DFT results

At the DFT-r2SCAN level, a substitutional rhodium impurity at the titanium site in half-Heusler GePtTi (substitution level 1/8) shows a substitution energy E<sub>sub</sub> of 3.96 eV.

Experiment gives Bi2GeO5 (orthorhombic, Cmc21) an optical gap of 3.35 eV (powder, nanostructure, from absorption edge near 370 nm, nanosheet microflowers, UV-vis diffuse reflectance). According to AM05, a substitutional arsenic impurity at the oxygen site (site 3 of 4) in Bi<sub>2</sub>GeO<sub>5</sub> (#8) (substitution level 1/20) has a calculated largest E<sub>g</sub> near the Fermi energy of 0.487 eV and a calculated gap between the highest occupied and lowest unoccupied levels of 0.296 eV.

At the DFT-HSE06 level, a neutral Al-on-Pt antisite (12-fold site) in Pt2PdAl (Fmmm) (32-atom cell, from the pure elements) (remark: doubtful: it includes the strain energy of another functional's geometry) shows a defect formation enthalpy ΔH<sub>f</sub> of -1.49 eV.

According to DFT-r2SCAN, a neutral lanthanum vacancy in La<sub>2</sub>MgOY (#123) (30 atoms per supercell) has a mean outward displacement of first-shell atoms from the defect site of 0.088 Å and a maximum atomic displacement in the host lattice of 0.194 Å.

According to DFT-HSE06, a substitutional tellurium impurity at the selenium site (4-fold site) in HgSe<sub>3</sub>Sn<sub>2</sub> (#15) (substitution level 1/12) (remark: doubtful: it includes the strain energy of another functional's geometry) has a substitution energy E<sub>sub</sub> of 0.28 eV.

According to DFT-HSE06, AlCoMoTi (#216) (remark: doubtful) has an E<sub>form</sub> of -0.07 eV atom⁻¹.

According to DFT-PBEsol, a neutral tantalum vacancy in BaKO<sub>6</sub>Ta<sub>2</sub> (#225) (vs. pure elements, 30 atoms/cell) has a defect formation enthalpy ΔH<sub>f</sub> of 9.52 eV.

At the DFT-PBEsol level, the (001) surface of Ba5As2 (C2/c) (12.9 Å film) shows a mean density of states in a window of roughly ±0.2 eV centred on E<sub>F</sub> of 0.999 states/eV per atom.